First-principles data

[HSE06] AlB2-type CaSi2, at 2.5 GPa: min. optical phonon freq. at Γ (imag. as negative) = -64.24 cm⁻¹
[r2SCAN] RhCuAg4 (Pmmm): atomic volume = 15.7 Å^3/atom
[r2SCAN] RhTeS2 (C2/m), +0.8% biaxial strain in the (001) plane: lattice parameter a = 6.241 Å, unit cell dimension b = 3.595 Å, c lattice constant = 7.903 Å, crystal density = 5.707 g/cm³, mean distance to the closest neighbouring atom = 2.451 Å, shortest center-to-vertex distance in the Rh coordination polyhedron = 2.383 Å
[PET-OMat-S (machine-learned potential)] Tl2HSI (P4mm) (remark: without LO-TO splitting): ω_max(Γ) = 2610 cm⁻¹
[PET-OMAD-S (machine-learned potential)] gamma-Si3N4, +1.6% uniaxial strain along [001]: strain energy per atom = 2.777 meV atom⁻¹, longitudinal stress in uniaxial tension (+) or compression (−) = 6.647 GPa
[PBEsol] PbCd3S4 (Cm): atomic volume = 25.2 Å^3/atom
[HSE06] MgY2ScN (P4/mmm): heat of formation = -0.84 eV/atom
[HISS+SOC] K2TlInBr4 (P2/m): theoretical band gap = 3.70 eV
[PBEsol] CsRb2KH4 (P4/mmm), -4.5% biaxial strain in the (001) plane, other dimensions held: theoretical band gap = 1.85 eV
[HSE06] Sc2HfGa5 (I4mm): theoretical band gap = 0.00 eV
[HSE06] Na2OsZnC6N6 (Fm-3m): theoretical band gap = 3.44 eV
[r2SCAN] Sc3Zr (Pmm2): heat of formation = 0.00 eV/atom